Relaxed structures from a DFT study of these cases:
- an O vacancy with added H near the interface of amorphous HfO2 on amorphous Al2O3
- an O vacancy near the interface of amorphous HfO2 on amorphous Al2O3

They can include metastable forms and reference structures, such as a clean host or a free molecule. Learned potentials proposed many of the starting structures, and made any amorphous part.

A periodic cell (Al52HHf40O157, charge +3), relaxed in r2SCAN:
250
Lattice="11 0 0 0 11 0 0 0 23.3476" pbc="T T T"
Al 3.349 7.175 0.019
O 6.643 2.727 0.061
O 0.8 4.527 0.14
Al 7.932 5.732 0.18
Hf 0.123 6.569 0.248
Hf 1.23 9.513 0.345
Hf 4.691 2.261 0.443
O 9.699 3.102 0.497
O 3.799 5.451 0.503
O 2.446 0.182 0.561
O 7.235 7.256 0.747
Hf 8.224 1.841 0.845
Hf 4.55 9.986 0.99
O 10.143 8.286 1.132
Hf 8.141 8.973 1.062
O 1.812 7.611 1.152
O 4.47 7.824 1.331
O 8.665 0.001 1.518
O 0.991 1.94 1.672
O 7.532 4.921 1.703
Hf 5.393 5.795 1.843
O 6.372 9.843 1.763
O 4.44 1.137 2.034
O 5.067 3.75 1.97
O 10.219 5.673 2.031
Hf 0.074 3.771 2.144
O 0.939 9.848 2.372
Hf 2.334 0.695 2.749
O 7.107 1.772 2.679
O 3.485 9.927 2.683
O 1.663 4.389 3.019
Hf 2.93 7.987 3.052
Hf 10.687 8.316 3.15
O 8.46 9.021 3.16
O 3.928 6.259 3.326
Hf 8.453 5.244 3.432
Hf 7.39 10.874 3.352
O 9.548 3.46 3.546
O 6.579 6.439 3.53
Hf 5.271 2.609 3.662
O 1.21 7.139 3.653
O 3.453 1.813 4.133
O 9.416 6.966 4.197
O 1.213 0.873 4.431
O 7.062 3.972 4.392
O 8.92 0.545 4.537
O 4.457 4.199 4.612
Hf 2.546 5.182 4.582
Hf 7.43 7.941 4.708
O 6.335 9.745 4.711
O 3.16 8.471 4.972
O 10.766 9.159 4.962
Hf 8.35 2.496 5.059
O 6.395 1.569 5.195
Hf 10.723 0.106 5.467
O 1.839 3.525 5.555
Hf 5.662 5.559 5.592
O 7.713 6.062 5.77
O 5.73 7.586 5.863
O 1.212 6.055 6.007
Hf 4.591 9.268 5.999
O 4.113 0.252 6.065
Hf 2.569 1.635 6.053
O 9.945 5.05 6.102
Hf 10.399 7.175 6.101
O 10.249 2.108 6.221
O 8.563 8.586 6.216
O 3.745 5.861 6.435
O 1.367 0.036 6.827
O 8.033 3.147 6.93
O 4.243 2.812 6.976
Hf 0.529 4.091 6.975
Hf 5.593 1.234 7.171
O 0.8 8.214 7.293
O 9.833 10.637 7.39
O 6.187 5.003 7.493
Hf 8.323 5.078 7.51
O 7.647 0.814 7.565
Hf 2.438 6.954 7.571
Hf 7.859 9.831 7.554
O 5.811 10.092 7.659
O 1.557 2.414 7.824
O 3.627 8.668 7.807
O 9.501 6.858 7.881
Hf 9.335 1.818 8.107
O 1.49 5.271 8.325
Hf 0.556 9.944 8.316
O 9.976 3.834 8.461
Hf 4.765 4.048 8.569
O 3.848 0.766 8.652
O 5.916 2.41 8.886
O 4.037 5.92 9.328
O 8.313 9.25 9.343
O 10.941 0.84 9.354
Hf 4.251 9.868 9.366
Hf 2.189 1.604 9.589
O 8.222 5.45 9.58
O 3.088 3.493 9.698
O 2.066 10.327 9.704
O 1.956 7.293 9.816
Hf 9.296 7.344 9.845
O 10.862 8.728 9.894
O 8.772 2.21 10.036
O 5.744 8.409 9.999
Hf 2.102 5.242 10.236
O 5.82 10.926 10.363
O 0.588 3.958 10.568
Hf 9.431 4.104 10.567
Hf 5.541 1.879 10.814
O 5.539 3.981 10.82
Hf 4.577 7.073 10.899
O 10.289 6.139 11.099
O 3.559 8.832 11.129
Hf 7.19 9.611 11.058
O 3.67 1.435 11.223
Hf 1.459 8.914 11.23
Hf 10.186 0.866 11.273
O 8.125 7.8 11.395
O 1.226 1.535 11.556
O 8.32 0.152 11.777
O 3.065 6.024 11.972
O 0.042 10.16 12.065
O 10.048 2.716 12.152
Al 0.726 3.27 12.174
Al 6.329 4.67 12.189
O 5.995 6.421 12.229
O 8.121 4.617 12.345
O 6.574 1.905 12.55
Al 2.696 1.319 12.73
Al 10.536 6.447 12.829
O 0.971 7.581 12.814
Al 7.409 7.38 12.979
O 6.765 9.126 13.016
O 0.418 4.91 13.144
O 2.176 3.114 13.171
O 2.247 10.438 13.163
Al 8.145 1.15 13.341
Al 2.461 6.816 13.446
O 9.871 0.631 13.717
O 9.04 6.939 13.726
O 4.174 0.976 13.776
O 6.219 3.882 13.839
Al 0.426 10.605 13.84
O 3.654 8.053 13.95
Al 8.024 4.167 14.104
Al 5.683 1.859 14.196
Al 3.674 10.061 14.253
O 8.626 2.592 14.384
Al 1.466 4.192 14.478
O 6.952 0.527 14.559
O 4.534 5.389 14.648
O 1.019 1.206 14.726
O 6.698 7.198 14.721
Al 6.801 9.755 14.693
Al 10.306 2.009 14.896
O 2.067 5.899 14.947
Al 4.918 7.139 14.894
O 10.93 9.575 15.207
O 5.157 9.589 15.291
O 10.932 3.699 15.371
O 8.448 5.111 15.6
Al 8.384 7.216 15.558
O 8.245 9.136 15.562
O 2.525 3.274 15.664
O 5.101 2.612 15.792
Al 4.17 4.127 15.794
O 3.107 10.777 15.79
Al 2.369 1.368 15.878
O 10.126 6.953 16.197
Al 9.364 10.349 16.34
O 9.854 1.136 16.369
Al 10.39 5.127 16.372
Al 0.134 8.399 16.508
O 4.29 7.164 16.574
Al 2.518 6.291 16.705
Al 4.409 10.198 16.962
H 6.037 4.884 17.108
O 7.397 2.863 17.238
O 1.693 7.84 17.189
Al 7.796 4.749 17.253
O 3.444 4.817 17.325
O 0.992 5.264 17.257
Al 5.707 2.197 17.41
O 7.482 6.913 17.391
Al 8.642 1.646 17.518
Al 2.067 3.594 17.545
O 8.044 10.995 17.531
O 2.535 1.788 17.587
O 10.369 9.608 17.631
O 5.417 0.519 17.678
Al 5.656 7.412 17.709
O 9.606 4.542 17.891
O 5.577 9.13 17.894
O 2.994 10.103 18.153
Al 6.765 10.324 18.559
O 4.975 3.155 18.699
Al 2.179 8.68 18.693
Al 5.727 4.773 18.858
O 1.027 3.565 18.982
Al 2.778 0.589 19.137
O 9.143 2.084 19.128
O 7.536 4.936 19.051
Al 0.086 5.131 19.092
O 5.369 6.474 19.145
Al 8.094 7.125 19.188
Al 10.758 10.393 19.199
O 0.944 0.663 19.436
O 9.812 6.848 19.448
O 7.702 8.931 19.38
Al 8.813 3.795 19.64
O 0.741 9.012 19.672
O 1.204 6.29 19.89
O 3.152 7.938 19.925
O 6.762 0.42 20.09
O 2.841 2.059 20.166
Al 1.083 2.29 20.189
Al 4.097 3.239 20.392
Al 0.078 7.578 20.448
O 9.537 10.825 20.378
Al 8.295 1.272 20.549
O 3.832 10.694 20.489
O 10.21 4.339 20.566
O 5.482 4.523 20.617
Al 2.776 6.332 20.766
O 7.873 3.033 20.944
O 7.338 7.051 20.9
O 3.031 4.552 21.066
Al 7.313 8.815 21.113
Al 4.023 8.951 21.135
Al 5.329 0.35 21.248
Al 5.835 6.182 21.217
O 5.128 2.266 21.489
O 5.717 9.4 21.497
Al 6.471 3.534 21.817
O 4.379 7.022 21.755
O 0.512 2.441 21.87
Al 9.604 10.647 22.125
O 0.119 8.094 22.15
O 8.51 1.004 22.337
Al 10.411 3.904 22.35
O 1.989 6.362 22.393
O 8.444 9.32 22.394
O 6.545 5.186 22.603
O 9.514 5.578 22.759
O 3.155 9 22.775
Al 2.548 4.571 22.864
O 0.137 10.985 22.878
O 5.175 0.383 23.033
O 2.84 2.802 23.201
Al 1.36 1.566 23.281

A periodic cell (Al52HHf40O157, charge +3), relaxed in r2SCAN:
250
Lattice="11 0 0 0 11 0 0 0 23.3476" pbc="T T T"
Al 3.337 7.176 0.029
O 6.64 2.694 0.056
O 0.802 4.523 0.149
Al 7.936 5.707 0.204
Hf 0.113 6.564 0.275
Hf 1.229 9.516 0.36
Hf 4.69 2.242 0.455
O 9.696 3.09 0.503
O 3.798 5.454 0.5
O 2.446 0.181 0.564
O 7.226 7.243 0.725
Hf 8.225 1.823 0.851
Hf 4.545 9.978 1.012
O 1.808 7.611 1.148
O 10.133 8.28 1.14
Hf 8.128 8.957 1.074
O 4.463 7.83 1.331
O 8.667 10.983 1.504
O 0.995 1.946 1.68
O 7.518 4.921 1.728
O 6.368 9.837 1.777
Hf 5.377 5.784 1.867
O 4.445 1.12 2.041
O 5.054 3.737 1.956
O 10.207 5.663 2.025
Hf 0.069 3.777 2.166
O 0.927 9.862 2.372
O 7.112 1.766 2.668
O 3.47 9.93 2.7
Hf 2.341 0.712 2.768
O 1.657 4.404 3.024
Hf 2.911 7.994 3.08
Hf 10.674 8.342 3.165
O 8.453 9.022 3.167
O 3.909 6.269 3.317
Hf 7.389 10.877 3.364
Hf 8.447 5.253 3.463
O 6.565 6.454 3.535
O 9.551 3.471 3.57
Hf 5.272 2.624 3.671
O 1.188 7.168 3.663
O 3.45 1.838 4.134
O 9.43 6.978 4.207
O 1.226 0.881 4.444
O 7.059 3.962 4.388
O 8.932 0.545 4.526
O 4.476 4.219 4.602
Hf 2.568 5.168 4.586
Hf 7.436 7.942 4.729
O 6.345 9.758 4.733
O 3.175 8.468 4.999
O 10.775 9.169 4.985
Hf 8.351 2.494 5.065
O 6.406 1.565 5.186
Hf 10.734 0.12 5.474
O 1.848 3.534 5.57
Hf 5.677 5.57 5.591
O 7.727 6.04 5.729
O 5.745 7.603 5.893
O 1.262 6.067 6.021
Hf 4.604 9.289 6.01
O 4.128 0.27 6.068
Hf 2.582 1.647 6.077
O 9.985 5.077 6.129
Hf 10.45 7.189 6.102
O 10.24 2.106 6.218
O 8.569 8.594 6.226
O 3.767 5.862 6.436
O 1.373 0.044 6.841
O 8.048 3.175 6.929
O 4.27 2.831 6.984
Hf 0.57 4.145 6.999
Hf 5.598 1.261 7.168
O 0.843 8.213 7.322
O 9.839 10.642 7.386
O 7.667 0.842 7.539
O 6.213 5.014 7.49
Hf 8.34 5.107 7.49
Hf 7.861 9.856 7.541
Hf 2.513 6.966 7.576
O 5.815 10.14 7.686
O 1.527 2.455 7.838
O 3.637 8.71 7.834
O 9.507 6.893 7.876
Hf 9.354 1.832 8.094
Hf 0.556 9.95 8.315
O 1.429 5.391 8.386
O 9.99 3.854 8.47
O 3.784 0.814 8.624
Hf 4.8 4.051 8.566
O 5.909 2.388 8.935
O 4.042 5.922 9.258
O 8.336 9.307 9.343
O 10.888 0.843 9.372
Hf 4.225 9.974 9.369
Hf 2.155 1.651 9.561
O 8.233 5.472 9.579
O 3.101 3.519 9.683
O 2.038 10.372 9.718
Hf 9.34 7.382 9.834
O 10.921 8.691 9.896
O 8.765 2.245 10.039
O 2.203 7.341 10.006
O 5.713 8.482 9.983
Hf 2.149 5.239 10.24
O 5.787 10.996 10.394
Hf 9.447 4.13 10.522
O 0.618 3.959 10.57
O 5.532 4.022 10.797
Hf 4.407 7.217 10.807
Hf 5.545 1.937 10.893
Hf 7.164 9.648 11.011
O 10.28 6.126 11.109
O 3.66 1.491 11.234
O 3.586 9.041 11.225
Hf 10.107 0.911 11.274
Hf 1.467 8.989 11.263
O 8.162 7.855 11.37
O 1.179 1.525 11.556
O 8.189 0.286 11.783
O 3.151 5.937 12.017
Al 6.282 4.882 12.064
O 5.936 6.596 12.124
O 10.919 10.169 12.056
O 10.037 2.775 12.18
Al 0.731 3.268 12.168
O 8.011 4.616 12.355
Al 2.639 1.27 12.685
O 6.415 2.063 12.771
Al 10.556 6.449 12.818
O 0.981 7.576 12.835
Al 7.413 7.42 12.913
O 6.794 9.157 12.983
O 2.117 10.396 13.139
O 2.176 3.057 13.178
O 0.492 4.941 13.165
Al 8.049 1.216 13.368
Al 2.451 6.744 13.408
O 9.776 0.671 13.729
O 4.111 0.752 13.718
O 9.032 6.91 13.702
Al 0.319 10.611 13.81
O 6.068 4.504 13.896
O 3.568 8.052 13.931
Al 7.979 4.273 14.111
Al 3.565 9.992 14.185
Al 5.573 1.528 14.261
O 8.518 2.662 14.412
Al 1.495 4.135 14.477
O 6.937 0.417 14.595
O 4.986 5.184 14.635
O 0.957 1.175 14.725
O 6.724 7.294 14.688
Al 6.852 9.646 14.682
Al 10.238 2.037 14.879
O 2.33 5.752 14.909
Al 4.97 7.516 14.908
O 5.145 9.423 15.231
O 10.904 9.581 15.202
O 10.928 3.691 15.345
Al 8.425 7.2 15.532
O 8.454 5.151 15.612
O 8.285 9.104 15.59
O 5.165 2.559 15.704
O 2.542 3.175 15.654
Al 4.163 4.032 15.773
O 3.103 10.71 15.77
Al 2.276 1.272 15.902
O 10.176 6.942 16.166
Al 9.386 10.344 16.346
O 9.839 1.145 16.36
Al 10.417 5.117 16.366
O 4.344 7.064 16.5
Al 0.161 8.399 16.493
Al 2.567 6.242 16.677
Al 4.375 10.161 16.979
H 6.073 4.846 17.122
O 1.737 7.81 17.147
O 1.047 5.226 17.189
O 7.415 2.85 17.251
O 3.482 4.751 17.281
Al 7.816 4.765 17.269
Al 5.74 2.169 17.388
O 7.499 6.879 17.391
Al 8.651 1.628 17.537
Al 2.072 3.552 17.541
O 8.06 10.973 17.538
O 5.426 0.483 17.593
O 2.498 1.731 17.589
O 10.408 9.607 17.627
Al 5.677 7.353 17.695
O 5.573 9.083 17.849
O 9.631 4.548 17.883
O 2.975 10.077 18.157
Al 6.775 10.278 18.547
O 4.989 3.115 18.676
Al 2.175 8.636 18.691
Al 5.747 4.733 18.861
O 1.025 3.558 18.97
O 9.168 2.062 19.139
O 7.56 4.928 19.068
Al 0.072 5.117 19.118
O 5.342 6.424 19.11
Al 2.76 0.554 19.171
Al 8.097 7.084 19.204
Al 10.761 10.367 19.219
O 7.694 8.892 19.37
O 0.935 0.644 19.467
O 9.82 6.819 19.458
Al 8.814 3.764 19.662
O 0.743 8.977 19.667
O 1.215 6.276 19.869
O 3.163 7.917 19.917
O 6.751 0.4 20.054
O 2.834 2.054 20.148
Al 1.076 2.288 20.198
Al 4.097 3.218 20.398
O 9.523 10.783 20.38
Al 8.289 1.236 20.548
Al 0.083 7.553 20.467
O 3.825 10.679 20.482
O 10.212 4.314 20.573
O 5.485 4.495 20.614
Al 2.785 6.315 20.77
O 7.853 2.993 20.926
O 7.32 7.025 20.892
O 3.035 4.536 21.063
Al 7.31 8.788 21.113
Al 4.021 8.931 21.141
Al 5.328 0.327 21.248
Al 5.837 6.144 21.255
O 5.129 2.236 21.476
O 5.716 9.389 21.464
Al 6.47 3.498 21.822
O 4.383 7.007 21.753
O 0.517 2.439 21.877
Al 9.596 10.621 22.138
O 0.104 8.082 22.155
O 8.504 0.982 22.328
Al 10.416 3.9 22.375
O 1.986 6.355 22.385
O 8.43 9.298 22.395
O 6.566 5.147 22.6
O 9.511 5.564 22.757
O 3.152 8.993 22.767
Al 2.549 4.567 22.874
O 0.133 10.976 22.873
O 5.17 0.356 23.03
O 2.846 2.796 23.197
Al 1.363 1.565 23.294

A periodic cell (Al52HHf40O157, charge +1), relaxed in r2SCAN:
250
Lattice="11 0 0 0 11 0 0 0 23.3476" pbc="T T T"
O 6.664 2.73 0.049
Al 3.36 7.181 0.012
O 0.816 4.524 0.122
Al 7.96 5.728 0.201
Hf 0.132 6.569 0.239
Hf 4.709 2.277 0.448
Hf 1.234 9.516 0.352
O 9.719 3.1 0.48
O 3.809 5.45 0.492
O 2.45 0.186 0.553
O 7.277 7.265 0.738
Hf 8.241 1.846 0.846
Hf 4.56 9.992 0.975
O 1.826 7.612 1.137
O 10.166 8.299 1.122
Hf 8.163 8.985 1.061
O 4.487 7.826 1.317
O 8.688 0.009 1.508
O 1.008 1.952 1.667
O 7.548 4.923 1.721
O 6.386 9.856 1.743
Hf 5.39 5.783 1.855
O 4.442 1.144 2.025
O 5.072 3.748 1.969
O 10.244 5.688 2.012
Hf 0.081 3.79 2.145
O 0.947 9.844 2.371
O 7.108 1.764 2.663
O 3.49 9.93 2.655
Hf 2.344 0.702 2.757
O 1.666 4.391 3.025
Hf 2.934 7.988 3.046
Hf 10.699 8.296 3.152
O 8.458 9.018 3.154
O 3.921 6.259 3.312
Hf 7.388 10.873 3.357
O 9.556 3.458 3.541
Hf 8.442 5.235 3.473
O 6.569 6.441 3.523
Hf 5.27 2.611 3.679
O 1.223 7.139 3.651
O 3.462 1.798 4.142
O 9.424 6.96 4.193
O 1.214 0.866 4.428
O 7.066 3.945 4.385
O 8.928 0.531 4.528
O 4.467 4.201 4.617
Hf 2.557 5.174 4.601
Hf 7.428 7.936 4.713
O 6.33 9.743 4.701
O 3.17 8.516 4.942
O 10.768 9.144 4.957
Hf 8.356 2.476 5.064
O 6.401 1.547 5.186
Hf 10.738 0.088 5.474
O 1.853 3.51 5.562
Hf 5.653 5.566 5.603
O 7.713 6.033 5.731
O 5.74 7.597 5.874
O 1.213 6.043 6.015
Hf 4.586 9.264 6.014
O 4.111 0.245 6.111
Hf 2.572 1.621 6.084
O 9.957 5.029 6.104
Hf 10.408 7.148 6.102
O 10.251 2.09 6.218
O 8.56 8.575 6.216
O 3.74 5.9 6.407
O 1.369 10.998 6.819
O 8.031 3.131 6.923
O 4.248 2.787 7.009
Hf 0.543 4.058 6.986
Hf 5.595 1.224 7.196
O 0.797 8.194 7.3
O 9.834 10.62 7.388
O 7.659 0.804 7.549
O 6.183 4.978 7.479
Hf 8.326 5.064 7.488
Hf 2.426 6.939 7.601
Hf 7.858 9.823 7.556
O 5.818 10.083 7.672
O 3.625 8.655 7.809
O 1.552 2.379 7.854
O 9.496 6.846 7.875
Hf 9.343 1.805 8.12
O 1.554 5.2 8.308
Hf 0.549 9.928 8.327
O 9.966 3.824 8.454
Hf 4.793 4.004 8.596
O 3.864 0.762 8.737
O 5.946 2.384 8.908
O 4.08 5.861 9.332
O 8.295 9.254 9.35
O 10.923 0.805 9.372
Hf 4.245 9.842 9.392
Hf 2.184 1.578 9.618
O 8.196 5.444 9.553
O 3.118 3.435 9.745
O 2.06 10.296 9.706
O 1.983 7.228 9.796
Hf 9.271 7.347 9.841
O 10.844 8.713 9.887
O 8.762 2.202 10.025
O 5.734 8.382 10.001
Hf 2.127 5.204 10.235
O 5.803 10.897 10.373
O 0.543 4.006 10.569
Hf 9.381 4.11 10.572
Hf 5.465 1.849 10.844
O 5.545 3.944 10.866
Hf 4.565 7.04 10.892
O 10.232 6.159 11.107
O 3.555 8.805 11.141
Hf 7.174 9.607 11.07
Hf 1.458 8.841 11.209
Hf 10.178 0.843 11.293
O 3.635 1.378 11.359
O 8.087 7.788 11.393
O 1.187 1.566 11.577
O 8.322 0.128 11.797
O 3.059 5.985 11.968
O 9.996 2.702 12.139
O 0.09 10.147 12.069
Al 0.646 3.313 12.17
O 5.967 6.402 12.244
Al 6.305 4.638 12.253
O 8.113 4.628 12.347
O 6.465 1.776 12.551
Al 2.602 1.413 12.83
Al 10.496 6.466 12.833
O 0.986 7.531 12.796
Al 7.377 7.37 12.985
O 6.749 9.123 13.031
O 2.101 3.244 13.126
O 0.269 4.902 13.172
O 2.312 10.414 13.19
Al 8.094 1.136 13.355
Al 2.46 6.698 13.48
O 9.869 0.603 13.727
O 9.014 6.984 13.736
Al 0.455 10.601 13.827
O 6.266 3.846 13.879
O 3.588 7.985 13.993
O 3.911 1.461 14.1
Al 8.025 4.14 14.106
Al 5.646 2.041 14.221
Al 3.528 9.768 14.337
O 8.645 2.57 14.376
Al 1.386 4.224 14.481
O 6.893 0.572 14.61
O 1.105 1.238 14.597
O 4.305 5.463 14.586
O 6.673 7.157 14.732
Al 6.769 9.799 14.687
Al 10.334 1.993 14.875
Al 4.894 7.073 14.907
O 1.839 5.946 14.985
O 10.944 9.576 15.198
O 5.128 9.561 15.255
O 10.912 3.675 15.412
Al 2.655 1.413 15.63
O 2.502 3.346 15.628
O 8.466 5.103 15.602
Al 8.364 7.235 15.554
O 8.217 9.162 15.551
Al 4.139 4.203 15.74
O 3.069 10.67 15.78
O 5.134 2.751 15.877
O 10.097 6.972 16.208
Al 9.369 10.356 16.319
O 9.889 1.131 16.36
Al 10.376 5.14 16.367
Al 0.13 8.397 16.5
O 4.286 7.183 16.594
Al 2.469 6.282 16.696
Al 4.415 10.195 16.942
H 6.058 4.921 17.137
O 1.686 7.849 17.192
O 7.421 2.881 17.275
O 3.423 4.832 17.318
Al 7.799 4.765 17.253
O 0.956 5.288 17.292
Al 5.716 2.233 17.436
O 7.487 6.934 17.384
O 8.064 0.019 17.531
Al 8.677 1.664 17.506
O 2.666 1.762 17.453
Al 2.102 3.531 17.48
O 10.363 9.608 17.619
O 5.418 0.54 17.658
Al 5.662 7.431 17.698
O 9.605 4.541 17.9
O 5.611 9.152 17.86
O 3.034 10.083 18.155
Al 6.78 10.342 18.546
O 5.007 3.19 18.73
Al 2.19 8.683 18.688
O 1.053 3.515 18.921
Al 5.75 4.811 18.873
Al 2.817 0.617 19.038
O 9.177 2.095 19.124
O 7.559 4.984 19.066
Al 0.146 5.1 19.051
O 5.391 6.511 19.151
Al 8.087 7.126 19.191
Al 10.777 10.4 19.173
O 0.979 0.667 19.368
O 7.698 8.945 19.381
O 9.802 6.877 19.454
Al 8.845 3.819 19.616
O 0.75 9.018 19.664
O 1.213 6.289 19.883
O 3.157 7.947 19.931
O 6.778 0.44 20.082
O 2.872 2.068 20.101
Al 1.111 2.274 20.161
Al 4.114 3.254 20.38
Al 0.08 7.578 20.433
O 9.568 10.842 20.366
Al 8.316 1.292 20.535
O 10.259 4.331 20.543
O 3.855 10.712 20.471
O 5.497 4.556 20.633
Al 2.786 6.34 20.759
O 7.891 3.057 20.922
O 7.348 7.07 20.917
O 3.038 4.555 21.053
Al 7.322 8.832 21.112
Al 4.029 8.977 21.126
Al 5.338 0.371 21.239
Al 5.856 6.2 21.249
O 5.143 2.286 21.481
O 5.726 9.412 21.504
O 0.543 2.43 21.846
Al 6.492 3.548 21.812
O 4.389 7.031 21.757
O 0.126 8.09 22.138
Al 9.618 10.661 22.113
O 8.528 1.022 22.322
Al 10.435 3.902 22.332
O 2.002 6.365 22.384
O 8.456 9.341 22.386
O 6.568 5.192 22.62
O 9.526 5.568 22.743
O 3.163 9.01 22.766
Al 2.561 4.575 22.853
O 0.146 10.989 22.875
O 5.182 0.4 23.024
O 2.858 2.805 23.187
Al 1.377 1.571 23.279
